[r2SCAN meta-GGA] tetragonal AuRu2Ta in P4/mmm: imaginary dielectric function ε2 (interband only) at 3 eV = 31, imaginary dielectric function ε2 (interband only) at 5 eV = 11
[r2SCAN meta-GGA] orthorhombic ordered Sr0.25Ca0.75Si in Pmm2: imaginary dielectric function ε2 (interband only) at 3 eV = 11, imaginary dielectric function ε2 (interband only) at 5 eV = 6.9
[r2SCAN meta-GGA] orthorhombic Pd2ZrMg2 in Cmmm: imaginary dielectric function ε2 (interband only) at 3 eV = 10, imaginary dielectric function ε2 (interband only) at 5 eV = 6.1
[r2SCAN meta-GGA] orthorhombic Au2CuHf in Pmmn: imaginary dielectric function ε2 (interband only) at 0.5 eV = 66, imaginary dielectric function ε2 (interband only) at 0.75 eV = 34, imaginary dielectric function ε2 (interband only) at 1 eV = 24, imaginary dielectric function ε2 (interband only) at 1.25 eV = 25, imaginary dielectric function ε2 (interband only) at 1.5 eV = 19, imaginary dielectric function ε2 (interband only) at 2 eV = 15
[r2SCAN meta-GGA] rhombohedral Zn2Ni7La3 in R-3m: imaginary dielectric function ε2 (interband only) at 0.5 eV = 74, imaginary dielectric function ε2 (interband only) at 0.75 eV = 53, imaginary dielectric function ε2 (interband only) at 1 eV = 41, imaginary dielectric function ε2 (interband only) at 1.25 eV = 43, imaginary dielectric function ε2 (interband only) at 1.5 eV = 34, imaginary dielectric function ε2 (interband only) at 2 eV = 20
[r2SCAN meta-GGA] monoclinic Al6GaTi2 in C2/m: imaginary dielectric function ε2 (interband only) at 3 eV = 21, imaginary dielectric function ε2 (interband only) at 5 eV = 13
[r2SCAN meta-GGA] tetragonal Cu2PdZr2 in P4/mbm: imaginary dielectric function ε2 (interband only) at 3 eV = 17, imaginary dielectric function ε2 (interband only) at 5 eV = 9.0
[r2SCAN meta-GGA] monoclinic ZnIr2Ni in C2/m: imaginary dielectric function ε2 (interband only) at 0.5 eV = 119, imaginary dielectric function ε2 (interband only) at 0.75 eV = 68, imaginary dielectric function ε2 (interband only) at 1 eV = 50, imaginary dielectric function ε2 (interband only) at 1.25 eV = 41, imaginary dielectric function ε2 (interband only) at 1.5 eV = 39, imaginary dielectric function ε2 (interband only) at 2 eV = 23
[r2SCAN meta-GGA] Nb4MoMn5 in P4/mmm: imaginary dielectric function ε2 (interband only) at 3 eV = 25, imaginary dielectric function ε2 (interband only) at 5 eV = 16
[r2SCAN meta-GGA] tetragonal Sn3Pt4MgLa2 in P-4m2: imaginary dielectric function ε2 (interband only) at 0.5 eV = 87, imaginary dielectric function ε2 (interband only) at 0.75 eV = 49, imaginary dielectric function ε2 (interband only) at 1 eV = 23, imaginary dielectric function ε2 (interband only) at 1.25 eV = 17, imaginary dielectric function ε2 (interband only) at 1.5 eV = 16, imaginary dielectric function ε2 (interband only) at 2 eV = 12
[r2SCAN meta-GGA] tetragonal IrGe2 in I4/mcm: imaginary dielectric function ε2 (interband only) at 0.5 eV = 35, imaginary dielectric function ε2 (interband only) at 0.75 eV = 20, imaginary dielectric function ε2 (interband only) at 1 eV = 17, imaginary dielectric function ε2 (interband only) at 1.25 eV = 18, imaginary dielectric function ε2 (interband only) at 1.5 eV = 22, imaginary dielectric function ε2 (interband only) at 2 eV = 16
[r2SCAN meta-GGA] hexagonal ordered ScSe0.5S0.5 in P63/mmc: imaginary dielectric function ε2 (interband only) at 3 eV = 2.5, imaginary dielectric function ε2 (interband only) at 5 eV = 6.3
[r2SCAN meta-GGA] tetragonal Al4ZnPd in I41/amd: imaginary dielectric function ε2 (interband only) at 3 eV = 22, imaginary dielectric function ε2 (interband only) at 5 eV = 4.8
[r2SCAN meta-GGA] La3AgGa2 in P4/mmm: imaginary dielectric function ε2 (interband only) at 3 eV = 9.5, imaginary dielectric function ε2 (interband only) at 5 eV = 6.9
[r2SCAN meta-GGA] orthorhombic ordered In0.625Ga0.375 in Cmmm: imaginary dielectric function ε2 (interband only) at 0.5 eV = 190, imaginary dielectric function ε2 (interband only) at 0.75 eV = 98, imaginary dielectric function ε2 (interband only) at 1 eV = 70, imaginary dielectric function ε2 (interband only) at 1.25 eV = 49, imaginary dielectric function ε2 (interband only) at 1.5 eV = 31, imaginary dielectric function ε2 (interband only) at 2 eV = 13
[r2SCAN meta-GGA] BaAlV2O8 in P-3m1: imaginary dielectric function ε2 (interband only) at 3 eV = 0.30, imaginary dielectric function ε2 (interband only) at 5 eV = 3.0
[r2SCAN+U] tetragonal PuCe2O4Te in P4/mmm: imaginary dielectric function ε2 (interband only) at 3 eV = 3.2, imaginary dielectric function ε2 (interband only) at 5 eV = 5.9
[r2SCAN meta-GGA] tetragonal Ti6C2N in P42/mnm: imaginary dielectric function ε2 (interband only) at 0.5 eV = 16, imaginary dielectric function ε2 (interband only) at 0.75 eV = 22, imaginary dielectric function ε2 (interband only) at 1 eV = 22, imaginary dielectric function ε2 (interband only) at 1.25 eV = 21, imaginary dielectric function ε2 (interband only) at 1.5 eV = 17, imaginary dielectric function ε2 (interband only) at 2 eV = 14
[r2SCAN meta-GGA] tetragonal InRu2Si in P4/mmm: imaginary dielectric function ε2 (interband only) at 0.5 eV = 30, imaginary dielectric function ε2 (interband only) at 0.75 eV = 12, imaginary dielectric function ε2 (interband only) at 1 eV = 8.7, imaginary dielectric function ε2 (interband only) at 1.25 eV = 7.5, imaginary dielectric function ε2 (interband only) at 1.5 eV = 9.1, imaginary dielectric function ε2 (interband only) at 2 eV = 14
[r2SCAN meta-GGA] hexagonal Cu3Ni2Sr in P6/mmm: imaginary dielectric function ε2 (interband only) at 3 eV = 12, imaginary dielectric function ε2 (interband only) at 5 eV = 4.2
[r2SCAN meta-GGA] monoclinic CoWP in P21/m: imaginary dielectric function ε2 (interband only) at 0.5 eV = 59, imaginary dielectric function ε2 (interband only) at 0.75 eV = 49, imaginary dielectric function ε2 (interband only) at 1 eV = 41, imaginary dielectric function ε2 (interband only) at 1.25 eV = 31, imaginary dielectric function ε2 (interband only) at 1.5 eV = 26, imaginary dielectric function ε2 (interband only) at 2 eV = 25
[r2SCAN meta-GGA] LaPd5InP2 in P4/mmm: imaginary dielectric function ε2 (interband only) at 3 eV = 8.9, imaginary dielectric function ε2 (interband only) at 5 eV = 6.7
[r2SCAN meta-GGA] orthorhombic Ir3TaMg2 in Cmmm: imaginary dielectric function ε2 (interband only) at 3 eV = 16, imaginary dielectric function ε2 (interband only) at 5 eV = 12
[r2SCAN meta-GGA] ZrNbAl6 in P4/mmm: imaginary dielectric function ε2 (interband only) at 0.5 eV = 32, imaginary dielectric function ε2 (interband only) at 0.75 eV = 24, imaginary dielectric function ε2 (interband only) at 1 eV = 18, imaginary dielectric function ε2 (interband only) at 1.25 eV = 15, imaginary dielectric function ε2 (interband only) at 1.5 eV = 21, imaginary dielectric function ε2 (interband only) at 2 eV = 21
[r2SCAN meta-GGA] Hf6ZrAl in Amm2: imaginary dielectric function ε2 (interband only) at 3 eV = 11, imaginary dielectric function ε2 (interband only) at 5 eV = 8.4
[r2SCAN meta-GGA] tetragonal PdNi3 in I4/mmm: imaginary dielectric function ε2 (interband only) at 3 eV = 8.2, imaginary dielectric function ε2 (interband only) at 5 eV = 5.0
[r2SCAN meta-GGA] Pd8GeSb2 in Immm: imaginary dielectric function ε2 (interband only) at 0.5 eV = 65, imaginary dielectric function ε2 (interband only) at 0.75 eV = 58, imaginary dielectric function ε2 (interband only) at 1 eV = 44, imaginary dielectric function ε2 (interband only) at 1.25 eV = 35, imaginary dielectric function ε2 (interband only) at 1.5 eV = 31, imaginary dielectric function ε2 (interband only) at 2 eV = 18
[r2SCAN meta-GGA] tetragonal AlIn2Zr in P4/mmm: imaginary dielectric function ε2 (interband only) at 3 eV = 15, imaginary dielectric function ε2 (interband only) at 5 eV = 13
[r2SCAN meta-GGA] cubic AuNiTa6 in Pm-3: imaginary dielectric function ε2 (interband only) at 3 eV = 15, imaginary dielectric function ε2 (interband only) at 5 eV = 8.9
[r2SCAN meta-GGA] monoclinic Au8PdMg2 in C2/m: imaginary dielectric function ε2 (interband only) at 0.5 eV = 104, imaginary dielectric function ε2 (interband only) at 0.75 eV = 57, imaginary dielectric function ε2 (interband only) at 1 eV = 33, imaginary dielectric function ε2 (interband only) at 1.25 eV = 21, imaginary dielectric function ε2 (interband only) at 1.5 eV = 13, imaginary dielectric function ε2 (interband only) at 2 eV = 8.1
[r2SCAN+rVV10] tetragonal samarium ditelluride in P4/nmm: imaginary dielectric function ε2 (interband only) at 0.5 eV = 4.4, imaginary dielectric function ε2 (interband only) at 0.75 eV = 1.5, imaginary dielectric function ε2 (interband only) at 1 eV = 1.4, imaginary dielectric function ε2 (interband only) at 1.25 eV = 2.1, imaginary dielectric function ε2 (interband only) at 1.5 eV = 3.2, imaginary dielectric function ε2 (interband only) at 2 eV = 3.7
[r2SCAN meta-GGA] La3PdPt3 in Imm2: imaginary dielectric function ε2 (interband only) at 3 eV = 16, imaginary dielectric function ε2 (interband only) at 5 eV = 8.0